compound	system	functional	result
CH3CH2CH2CH(ads) → CH3CH2CH2C(ads) + H(ads) on the Mo(110) surface	-	rev-vdW-DF2	d(C–H) at the transition state for the bond being cleaved 1.48 Å; abs(ν_imag) at the TS, rigid slab 828 cm^-1; total net Bader charge of the adsorbed species in the TS geometry -0.93 e; ΔE_ZPE‡ for the forward reaction -0.07 eV
HCOOH* dissociation to HCOO* + H* on CO/Ru(0001) with 9.8 CO species/nm²	1.02 nm² cell	rev-vdW-DF2	d(O–H) at the transition state for the bond being cleaved 1.36 Å; abs(ν_imag) at the TS, rigid slab 959 cm^-1; total net Bader charge of the adsorbed species in the TS geometry -0.30 e; ΔE_ZPE‡ for the forward reaction -0.23 eV